Y₂ScInN₄ (#47), at 10 GPa | MACE-MPA-0 (machine-learned potential) | volume per atom 13 A^3/atom
Na₂MgSiSe₄ (#121), on the lattice of Na2CdSiSe4 | HSE06 | theoretical lowest direct bandgap 3.268 eV
Y₂CoNiIn₄ (#38) | PBEsol | formation energy from the elements -0.4 eV atom⁻¹
Li2ZnBr4 (P-42m) | LDA | static εr 5
InAlSe₂ (#15) | GW (G0W0 from r2SCAN) | theoretical band gap Eg 1.3 eV
Ba2BN2Br (R-3m) | LDA | volume per atom 24 A^3/atom
LuSeF (#129) | r2SCAN | theoretical band gap Eg 1.6 eV
NbMoN (P4/nmm), -1% biaxial strain in the (001) plane | r2SCAN | minimum optical phonon frequency ω_min at the Γ point (imaginary modes negative) 144.5 cm^-1
LuNbS₂O₂ (#5) | SevenNet-l3i5+D3(BJ) (machine-learned potential) | volume per atom 16 A^3/atom
Cd₂SiO₄ (#139), on the lattice of Sr2SiO4 | mBJ | theoretical lowest direct bandgap 2.982 eV
Sr₃Hf₂PbO₉ (#164) | PBEsol (remark: doubtful) | harmonic average of the effective mass of holes over crystal directions 1.219 m0
B₆N₅P (#25) | SevenNet-0 (machine-learned potential) | Debye temperature derived from elastic moduli 1229 K
Al₄NP₂Bi (#115) | PBEsol | density of states within about 0.2 eV of the Fermi energy 0.159 states/eV per atom | G_VRH 26.56 GPa | Hill-averaged Young's modulus 72.13 GPa | single-crystal elastic constant C11 121.7 GPa | single-crystal elastic constant C12 75.29 GPa | single-crystal elastic constant C13 71.48 GPa
WMoPt₂ (#47) | optPBE-vdW | incompressibility 277 GPa
RuCoNiAl₃ (#99), -1% biaxial strain in the (001) plane | r2SCAN | lattice constant a 2.899 Å | c lattice constant 8.573 Å | mass density 6.905 g/cm3 | mean NN distance 2.486 Å | shortest Al–neighbor distance in the first coordination shell 2.452 Å | d_max from Al to its first coordination shell 2.942 Å
MgCd₂HgS₄ (#121), +0.5% biaxial strain in the (001) plane | r2SCAN | lattice constant a 5.855 Å | c lattice constant 11.61 Å | mass density 4.824 g/cm3 | mean NN distance 2.490 Å | shortest Hg–neighbor distance in the first coordination shell 2.575 Å | d_max from Hg to its first coordination shell 2.575 Å
zinc-blende GaN (F-43m) | HSE06 | theoretical band gap Eg 3.0 eV; vs experiment: band gap = 3.3 eV (zincblende, 0 K)
BaSr5Mg2Ag4 (I4/mmm) | rev-vdW-DF2 | density of states within about 0.4 eV of the Fermi energy 0.753 states/eV per atom
BeZn3Se2STe (Cm) | PBEsol+D3 | theoretical lowest direct bandgap 1.335 eV
LaOH (#216) | PBEsol | volume per atom 15 A^3/atom
AlIn₃N₂PAs (#1), -1% uniaxial strain along [001] | r2SCAN (remark: without LO-TO splitting) | highest Γ-point phonon frequency 657 cm^-1
Ca₂SSe (#123), +0.75% biaxial strain in the (001) plane | r2SCAN | volume per atom 25 A^3/atom
Ru₆ZnGaSn₄ (#191) | r2SCAN (remark: doubtful) | incompressibility 144 GPa
CaLaPdZn₂ (#44), +2.4% biaxial strain in the (100) plane | HSEsol | theoretical band gap Eg 0.0 eV
Ba₃Sn₂O₇ (#65) | MACE-MPA-0+D3(BJ) (machine-learned potential) | volume per atom 16 A^3/atom
K₂Li₂SnTe₄ (#42), +2.4% biaxial strain in the (001) plane | PBEsol | strain energy per atom 4.505 meV per atom | direction-averaged in-plane stress σip (positive for tension) 0.937 GPa
Ir₃Ge (#140) | PET-OMAD-S (machine-learned potential) | single-crystal elastic constant C44 108.7 GPa | Poisson's ratio (Voigt–Reuss–Hill average) 0.312 | longitudinal wave velocity of the polycrystalline aggregate 4.891 km s⁻¹ | polycrystalline transverse sound velocity 2.555 km s⁻¹ | Debye temperature derived from elastic moduli 352.2 K
KCsLi₂S₂ (#99) | PBEsol (remark: without LO-TO splitting) | highest Γ-point phonon frequency 401 cm^-1
HgO (P3221), +4.5% biaxial strain in the (11-20) plane | SevenNet-0+D3(BJ) (machine-learned potential) (remark: without LO-TO splitting) | highest Γ-point phonon frequency 560 cm^-1
LiIn₂NbO₆ (#146) | r2SCAN | theoretical lowest direct bandgap 3.576 eV
WNi3 (Pm-3n) | HSE06 (remark: without LO-TO splitting) | highest Γ-point phonon frequency 420 cm^-1
TiSn₂Se₆ (#12) | vdW-DF-cx | volume per atom 24 A^3/atom